Calculated properties

## surface reaction Al(CH3)3_ads → Al(CH3)2_ads + CH3_ads on Mo(110) with a Br precoverage of 5.3 × 10¹⁴ atoms/cm², in-plane cell area 1.12 nm²
harmonic transition-state theory on rev-vdW-DF2 results
remark: this method missed its lab check on clean surfaces' barriers; the layer rearranges into a higher form than its reference, and a lower one may exist; may be too fast, as any rise to the separated fragments isn't counted
common logarithm of the reaction probability per surface collision from the gas phase at 300 °C, layer blocking not included: 0.0

## the reaction AlH3(N(CH3)3)* → AlH3* + N(CH3)3* on Ru(0001) precovered with 13.8 Al per nm², 1.02 nm² cell
harmonic transition-state theory on optB88-vdW//rev-vdW-DF2 results
remark: the same calculation in rev-vdW-DF2 missed its lab check on clean surfaces' barriers; the surface itself rearranges; no saddle, as the path falls straight to the products; may be too fast, as any rise to the separated fragments isn't counted
common logarithm of the reaction probability per molecule striking the surface from the gas at 300 °C: 0.0